Computed values

When pyrite-type SnO2 in Pa-3 (at 2 GPa) is calculated with HSE06@PBE, the theoretical band gap is 2.2 eV. As measured, SnO2 (rutile, P42/mnm) at ambient pressure has a band gap of 3.59 eV. We ran PBE+D3(BJ) on MnBi2Te4 in R-3m (remark: not the ground state) and found that its a-axis length is 4.280 angstrom, its unit-cell edge length c is 40.42 angstrom, its D_calc is 7.639 g/cc, its mean nearest-neighbor separation is 2.973 angstrom, its minimum first-shell coordination distance d_min of Mn is 2.887 angstrom and its longest Mn bond length in the first coordination shell is 2.887 angstrom. Experimentally, it has a = 4.314, c = 40.741 Å.